{"compound": "ordered Sn0.5Si0.5O2", "space_group": "P-42_1m", "system": "fixed SnGeO4 cell", "method": "LAK", "reciprocal of the direction-averaged inverse hole effective mass [m0]": 1.739}
{"compound": "NaLaSn2O6", "space_group": "P4/mmm", "system": "under 12 GPa", "method": "HSE06@PBE", "computed band-gap energy [eV]": 3.8}
{"compound": "Sr2SnZrO6", "space_group": "Pmm2", "system": "at 4 GPa", "method": "PBEsol", "remark": "doubtful", "reciprocal of the direction-averaged inverse hole effective mass [m0]": 1.293}
{"compound": "Ca2MgPbGe2", "space_group": "P-4m2", "method": "PBE", "lowest optical-branch frequency at the BZ center (negative for an imaginary mode) [cm^-1]": 55.31}
{"compound": "ordered Sn0.5Ge0.5O2", "space_group": "Cmmm", "method": "HSE06", "computed direct band gap [eV]": 2.357}
{"compound": "RuSe2", "space_group": "Pnnm", "system": "fixed FeSe2 cell", "method": "HSEsol", "computed direct band gap [eV]": 2.222}
{"compound": "Na2La2SbCl5", "space_group": "I4/mmm", "system": "at 8 GPa", "method": "PBE+D3(BJ)", "V/N [Å³ per atom]": 27}
{"compound": "SrPdO2", "space_group": "P4/mmm", "system": "+2% (100) biaxial strain", "method": "PBEsol", "cell parameter along the c axis [Å]": 3.458, "ρ [g cm⁻³]": 6.587, "average nearest-neighbor distance [Å]": 2.175, "shortest O–neighbor distance in the first coordination shell [Å]": 1.998, "longest O bond length in the first coordination shell [Å]": 2.062, "strain perpendicular to the (100) plane [%]": -1.182}
{"compound": "ordered Ga0.25Al0.75As", "space_group": "Cm", "method": "PBE", "electron effective mass m* [m0]": 0.13}
{"compound": "W2Mo2Ge3Si5", "space_group": "Pm", "system": "ε = +3% along [010], all other strain components zero", "method": "LDA", "remark": "doubtful: the average over energy may be far from the value at the Fermi level itself, and can even change the other way", "mean density of states in a window of roughly ±0.4 eV centred on EF [states/eV per atom]": 0.177}
{"compound": "TaCrN2", "space_group": "P4/mmm", "system": "ε_biax = +4.5% in the (001) plane, all other strains zero", "method": "HSE06", "computed band-gap energy [eV]": 0.0}
{"compound": "In3GaP4", "space_group": "P-43m", "method": "PET-OMat-S (machine-learned potential)", "E_form [eV/atom]": -0.3}
{"compound": "MgCd4S4Se", "space_group": "R3m", "method": "PET-OMat-S (machine-learned potential)", "V/N [Å³ per atom]": 26}
{"compound": "Co3NiCu", "space_group": "R3m", "system": "ε = +1.6% along [0001], all other strain components zero", "method": "EAM (force field)", "ΔE vs. the undeformed cell [meV atom⁻¹]": 2.491, "applied uniaxial stress (σ > 0 for tension) [GPa]": 4.311}
{"compound": "α-Sn2P2O7", "space_group": "P2_1/c", "system": "ε_biax = +3% in the (001) plane, all other strains zero", "method": "PBE0@PBE", "computed band-gap energy [eV]": 5.2}
{"compound": "ordered W0.5Mo0.5O3", "space_group": "P4/mmm", "method": "revTPSS", "remark": "doubtful: it includes the strain energy of another functional's geometry", "E_form [eV/atom]": -1.8}
{"compound": "ordered In0.875Al0.125As", "space_group": "Pmm2", "system": "+3% (001) biaxial strain", "method": "HSE06", "computed direct band gap [eV]": 0.326}
{"compound": "V3SnS8", "system": "freestanding sheet", "method": "SevenNet-l3i5 (machine-learned potential)", "E_form [eV/atom]": -0.7}
{"compound": "ordered W0.5Mo0.5B2", "space_group": "R-3m", "system": "+0.75% (10-10) biaxial strain", "method": "PBEsol", "mean density of states in a window of roughly ±0.4 eV centred on EF [states/eV per atom]": 0.288, "ΔE vs. the undeformed cell [meV atom⁻¹]": 2.155, "⟨σ∥⟩ (tension positive) [GPa]": 5.558}
{"compound": "GeSi5C6", "space_group": "P3m1", "method": "PBE", "reciprocal of the direction-averaged inverse hole effective mass [m0]": 0.595}
{"compound": "AgTlI2", "space_group": "I4/mcm", "system": "ε_biax = +1% in the (001) plane, all other strains zero", "method": "PBEsol", "remark": "doubtful", "average electronic part of the relative permittivity": 7.090, "polarization-averaged long-wavelength refractive index": 2.663}
{"compound": "Ba2CuTe3", "space_group": "P-6", "method": "PET-OMat-S (machine-learned potential)", "V/N [Å³ per atom]": 50}
{"compound": "RuNi2Ge", "space_group": "Fm-3m", "method": "PBEsol", "E_form [eV/atom]": 0.1}
{"compound": "Ba2ScTaO6", "space_group": "Amm2", "method": "PBE", "longest O bond length in the first coordination shell [Å]": 2.205}
{"compound": "AlGaNAs", "space_group": "R3m", "method": "r2SCAN+D3(BJ)", "mean density of states in a window of roughly ±0.2 eV centred on EF [states/eV per atom]": 0.317, "⟨vF⟩ [10⁵ m/s]": 6.739}
{"compound": "MgO", "method": "r2SCAN", "electron effective mass m* [m0]": 0.37}
{"compound": "Cu2Ti3TeP6O24", "space_group": "R3", "system": "ε_biax = +3% in the (0001) plane, all other strains zero", "method": "PBEsol", "ΔE vs. the undeformed cell [meV atom⁻¹]": 18.37, "⟨σ∥⟩ (tension positive) [GPa]": 7.117}
{"compound": "WCrS2Se2", "space_group": "P3m1", "system": "-1% (0001) biaxial strain", "method": "PET-MAD-S 1.6+D3(BJ) (machine-learned potential)", "lowest optical-branch frequency at the BZ center (negative for an imaginary mode) [cm^-1]": 22.15}
{"compound": "GeBi2Sb2Se7", "space_group": "P3m1", "system": "+0.5% biaxial strain in the (0001) plane", "method": "rVV10", "ΔE vs. the undeformed cell [meV atom⁻¹]": 0.356, "⟨σ∥⟩ (tension positive) [GPa]": 0.410}
{"compound": "MoReSe4", "space_group": "P-6m2", "system": "under 1.5 GPa", "method": "LDA (VWN)", "computed band-gap energy [eV]": 0.0}
{"compound": "BaLu2Ta", "space_group": "P-6m2", "method": "rSCAN", "mean density of states in a window of roughly ±0.2 eV centred on EF [states/eV per atom]": 1.219, "⟨vF⟩ [10⁵ m/s]": 2.894}
{"compound": "Ga7AlP3As5", "space_group": "Pm", "system": "+1% (001) biaxial strain", "method": "PET-OMAD-S (machine-learned potential)", "V/N [Å³ per atom]": 22}